DFT results

180° ferroelectric domain wall lying in the (11-20) plane of wurtzite ZnO, armchair IDB, ε11 = ε22 = +2% (3 = polar axis) | r2SCAN+rVV10 (remark: this method missed its lab check) | expansion across the wall 6 pm